Formula  Symmetry  Method  Density [g/cm³]  Energy above competing phases [meV/atom]
tetragonal La<sub>2</sub>O<sub>2</sub>Te  No. 139  DFT-r2SCAN  6.47  -220